Computed values

At the MACE-MPA-0 (machine-learned potential) level, chalcopyrite MgGeAs2 (at 1.5 GPa) (remark: without LO-TO splitting) shows a top zone-centre optical mode of 296 1/cm.